With MS0, we obtain for Mn2Ni4SiGe (P4/mmm) a density of electronic states g(E) within roughly 0.2 eV on either side of the Fermi level of 0.426 states/eV per atom, a degree of spin polarisation around E_F of -16.97 % and a highest spin moment of any atom of 3.722 Bohr magnetons. Calculations on V5Mn4Cu (P4/mmm) (at 3 GPa) with optB86b-vdW yield a density of electronic states g(E) within roughly 0.2 eV on either side of the Fermi level of 0.577 states/eV per atom.